gaseous SnH3(OH)⁺, doublet, cation of: trihydrido(hydroxo)tin | ωB97X-D3(BJ) | Hirshfeld charge on the Sn atom: 0.72 e | Hirshfeld charge on each lone H on the central Sn: -0.01 e | Hirshfeld charge on the hydroxo ligand: 0.30 e | Hirshfeld spin population on the Sn atom: 0.02 | Hirshfeld spin population on each lone H on the central Sn: 0 | Hirshfeld spin population on the hydroxo ligand: 0.95
TiN (space group Fm-3m), free-standing 0.37 nm thick (111) film, 3 atomic layers, both faces Ti-terminated, 300 K, current along [10-1] | PBEsol on rescaled r2SCAN geometries (remark: not checked against measurements) | ballistic conductance per width: 5.86 G₀/nm | ballistic conductance per cross-sectional area: 1.25 ×10¹⁵ S/m² | ratio to the bulk's ballistic conductance per area: 0.983 | ratio to the bulk's conductivity (at the same constant relaxation time): 0.340 | share of the ballistic conductance in the better-conducting spin channel: 50 %
gallium(III) nitride (GaN), La replacing Ga | DD-RSH-CAM | highest stable charge: 1 e | lowest stable charge: 0.00 e
freestanding 1T-HfSe2 monolayer with one Se adatom | HSE06 (remark: the carrier is lower when delocalised; one charge is never the lowest in HSE06 (negative U); such values missed their lab check) | transition level above valence band (0/-1): 1.83 eV | transition level below conduction band (0/-1): -0.47 eV | transition level relative to the vacuum level (0/-1): -4.31 eV | transition level above valence band (-1/-2): 1.03 eV | transition level below conduction band (-1/-2): 0.33 eV | transition level relative to the vacuum level (-1/-2): -5.10 eV
1T-hafnium disulphide (space group P-3m1), Si interstitial | DD-RSH-CAM (remark: the guest may have taken a host atom's site; this charge state isn't settled) | distance from the Si atom to its nearest neighbour, S (charge +4): 2.13 Å | distance from the Si atom to its nearest neighbour, S (charge +2): 2.22 Å
amorphous Si3N4 with 4.3 NH2 and 4.3 NH per nm², reaction [CH3O3S]* + Hf(NMe2)4 → NMe2* + [CH3O3S]Hf(NMe2)3 (Hf(NMe2)4 = tetrakis(dimethylamido)hafnium) at a full inhibitor layer of methanesulfonic acid (bound by MeSO3H + NH2* → CH3SO3* + NH3; 3.4 per nm²), less one molecule per cell,, 1.16 nm² cell | ωB97M-V//r2SCAN+rVV10 (remark: not checked against measurements; its edge-sharing tetrahedra may be unusually reactive; one patch of a glass that a learned potential made; the slab has a lower form) | reaction energy (from the separated reactants to the adsorbed products): -1.77 eV
monoclinic ZrO2 (space group P21/c), C migration by the interstitial mechanism, path: the lowest for long-range travel along one line, charge +4 | PBEsol (remark: not checked against measurements) | migration barrier: 0.63 eV
the reaction MoBr3* → MoBr2* + Br* on Mo(110) | harmonic transition-state theory on r2SCAN+rVV10//rev-vdW-DF2 (remark: the same calculation in rev-vdW-DF2 missed its lab check on barriers; no saddle, as the path falls straight to the products; a reactant or product has no intact minimum; further bonds break past the saddle) | log10 of the backward rate constant in s⁻¹ (300 °C, per site at unit coverages): 8.4
amorphous In-Ga-O with In:Ga = 1:2, O atom (bonded to 2 In and 1 Ga; 3.09 Å from the defect) at an O vacancy (charge 0; the missing O was bonded to 1 In and 2 Ga; nearest metals Ga at 1.6 Å, Ga at 1.8 Å, In at 2.2 Å, Ga at 3.2 Å and Ga at 3.5 Å) | r2SCAN (remark: such values missed their lab check; a learned potential made the glass) | quadrupole coupling C_Q of ¹⁷O: 5.33 MHz | field-gradient asymmetry η: 0.55
the gas-phase reaction SnF4(AsH3) → SnF4 + AsH3 | a collision-limit estimate on r2SCAN-D4//PBE0-D3(BJ) (remark: not checked against measurements) | log10 of an upper bound on the high-pressure rate constant in s⁻¹ (200 °C): 11.6 | log10 of an upper bound on the high-pressure rate constant in s⁻¹ (300 °C): 12.5 | log10 of an upper bound on the high-pressure rate constant in s⁻¹ (400 °C): 13.1
amorphous Al2O3 with 7.2×10¹⁴ OH/cm², reaction O-H* + MoCl5 → O-MoCl4* + HCl at a full inhibitor layer of CF3C2H4SH (bound by CF3C2H4SH + OH* → C3H4SF3* + H2O; 2.7 per nm²), 10 Pa gas pressure, 1.11 nm² cell | transition-state theory on rev-vdW-DF2//r2SCAN+rVV10 (remark: not checked against measurements; an unconfirmed saddle; one patch of a glass that a learned potential made; other bonds change too; the slab has a lower form; with estimated vibrations) | log10 of the rate constant of the reaction from the adsorbed state in s⁻¹ (400 °C): -1.2
pair of neutral Rb and Hg atoms in vacuum, lowest-energy electronic solution found | scalar-relativistic r2SCAN | highest occupied orbital energy (0.8 Å apart): -2.78 eV | highest occupied orbital energy (0.9 Å apart): -2.60 eV | highest occupied orbital energy (1 Å apart): -2.57 eV | highest occupied orbital energy (1.1 Å apart): -2.60 eV | highest occupied orbital energy (1.2 Å apart): -2.61 eV | highest occupied orbital energy (1.3 Å apart): -2.58 eV